{"compound": "an O vacancy with added H near the interface of amorphous SiO2 on amorphous InGaZnO4", "system": "5.6 Å into the amorphous SiO2 from interface 2", "method": "HISS", "remark": "one site in one model; not checked against measurements", "binding energy (positive if bound) relative to a free H atom (charge +1 before and after) [eV]": 4.06, "binding energy (positive if bound) relative to a free H atom (charge 0 before and after) [eV]": 0.91, "binding energy (positive if bound) relative to a free H atom (Fermi level at the CBM of amorphous InGaZnO4) [eV]": 1.69}